Lu4Ti3O12 [R-3] by GGA-PBE => hole mass (harmonic mean over directions) 0.918 m_e, shear modulus (Hill average) 89.12 GPa, Young's modulus (Hill average) 225.7 GPa, elastic constant C11 340.4 GPa, elastic constant C12 158.2 GPa